Computed values

Crystal & Space group & Case & Functional & Remark & Result \\
\hline
the reaction chd* → cyclo[CH2CHCHCHCHCH]* + H* on Ru(0001) precovered with 5.9 Cl per nm² & - & 1.02 nm² cell, chd: 1,3-cyclohexadiene & RPBE//rev-vdW-DF2 & the reactant is unbound in this method, so this means little & activation energy from the adsorbed reactant 0.28 eV \\
N on O's site near the interface of SiO2 on the polar faces of GaN & - & 1.3 Å into the amorphous SiO2 from interface 1, the Ga face, (0001), of GaN against SiO2, at a site bonded to 1 Ga + 1 Si & r²SCAN & one site in one model; includes a wider rearrangement of the stack; not converged with the cell's size; the same calculation in HSE06 missed its lab check & disproportionation energy U_eff for 2 D^q → D^(q+1) + D^(q−1), q = +2 -0.76 eV \\
chlorine transfer to the surface (Si$_2$Cl$_6$* → SiCl$_2$SiCl$_3$* + Cl*) on Si-terminated Mo$_3$Si(110) with an initial Si adatom density of 8.9 nm⁻² & - & in-plane cell area 1.35 nm² & rev-vdW-DF2 & this method missed its lab check on clean surfaces' barriers; the saddle is mainly another motion than the bond's breaking & activation energy from the adsorbed reactant 0.51 eV; E$_{TS}$ relative to the gas-phase reactant -0.10 eV \\
amorphous oxide with a metal composition of In:Ga:Zn = 1:3:2 & - & O atom (bonded to 1 In, 1 Ga and 1 Zn; 2.77 Å from the defect) at an O vacancy with one H 3.9 Å away (charge -1; as H on metal; the missing O was bonded to 1 Ga and 3 Zn; the metals nearest to the vacant site are Ga at 1.6 Å, Zn at 1.6 Å, Ga at 2.0 Å, Ga at 3.2 Å and Ga at 3.3 Å) & r²SCAN & such values missed their lab check; a learned potential made the glass; it may ionize in a larger cell; metals trap two of the electrons, and in HSE06 such forms are almost never as stable as charge +1 & ¹⁷O quadrupole coupling constant (C_Q) 4.01 MHz; electric field gradient asymmetry parameter 0.28 \\
CoSi$_2$ (cobalt disilicide) & No. 225 & random distribution of Ga on the Si sublattice, c = 2.9/100 per lattice site, or 4% relative to Si sites only & r2SCAN on PBEsol geometries & - & rough proportion of the projected density of states (PDOS) at the Fermi energy due to cobalt 77 %; rough proportion of the projected density of states (PDOS) at the Fermi energy due to silicon 20 %; rough proportion of the projected density of states (PDOS) at the Fermi energy due to gallium 3 % \\
slab of Ge(111) whose top-layer atoms are each capped with one H & - & etch step (*Ge)3GeH + Br(g) → (*Ge)3Ge• + HBr(g) (Br• taking H), simulation cell of 1.25 nm² & rev-vdW-DF2//r2SCAN+rVV10 & not checked against measurements & E$_{des}$ of the gaseous product 0.28 eV \\
amorphous SiO$_2$ sandwiched between TaN(001) electrodes with 4.0 additional O atoms/nm² & - & O atom (bonded to 1 Si at 1.60 Å and 1 Ta at 1.88 Å with an angle of 176°; 3.1 Å from the defect's centre; 1.8 Å into the amorphous SiO2 from the electrode's outer plane) at O on N's site (in the electrode's outer plane) in a stack & LAK ΔSCF on r2SCAN geometries & atoms' shifts narrowly missed their lab check; one small model of the interface; the oxide's binding energies are probably too high & Fermi-level-referenced O 1s binding energy (calibrated with one measured line) 531.06 eV \\
amorphous Ga$_2$O$_3$ & - & O atom (bonded to 3 Ga; 3.46 Å from the defect) at interstitial H (charge +1; as a hydroxyl; nearest metals Ga at 2.4 Å, Ga at 2.5 Å, Ga at 3.0 Å, Ga at 3.1 Å and Ga at 3.2 Å) & LAK on r2SCAN geometries & such values missed their lab check; a learned potential made the glass & ¹⁷O quadrupole coupling constant (C_Q) 4.58 MHz \\
BN (boron nitride) & No. 216 & N on the B site, M$_{tot}$ = 1 μ_B at q = -1, M$_{tot}$ = 0 μ_B at q = -2, metastable state at q = -1 & DD-r2SCAN & - & (2−/−) defect level above the top of the valence band 5.12 eV; (2−/−) defect level below the bottom of the conduction band 1.56 eV \\
H-terminated Si$_{0.5}$Ge$_{0.5}$(100)-(2×1) with one H per dimer atom & - & etch step (*Ge)(*Si)(*SiH)GeF + HF(g) → (*Ge)(*SiH)GeF2 + *SiH (HF breaking the Ge-Si back bond), at the reacting Ge, whose initial neighbours F, Si, Si and Ge sit at 1.77, 2.40, 2.46 and 2.44 Å, with cleavage of the 2.40 Å bond, lateral cell area 1.22 nm² & rev-vdW-DF2//r2SCAN+rVV10 & r2SCAN+rVV10 missed its lab check on barriers; one random arrangement of the alloy & intrinsic activation barrier (referenced to the adsorbed reactants) 1.76 eV; relative TS energy (separated reactants = 0) 1.24 eV; reverse activation barrier 1.33 eV \\
NiSi$_2$ (nickel disilicide) & No. 225 & Os diffusion by exchange with a vacancy, on the Ni sublattice, in a pair with one Ni vacancy & r²SCAN & this method missed its lab check & Q at fixed vacancy concentration 4.66 eV \\
B4 zinc(II) oxide & - & Tc on the Zn site, charge +3, spin 1, about C3v symmetry, nucleus: O with 4 Zn at 1.90 to 2.00 Å, 4.36 Å from the atom with the most spin, mean of 6 alike & PBEsol on HSE06 geometries & - & ¹⁷O Fermi contact term -1.27 MHz; anisotropic ¹⁷O hyperfine coupling constant b (A∥ = a + 2b) -0.48 MHz; ¹⁷O quadrupole coupling constant -0.80 MHz; integrated spin magnetization in the atom's Voronoi volume 0.005 electrons \\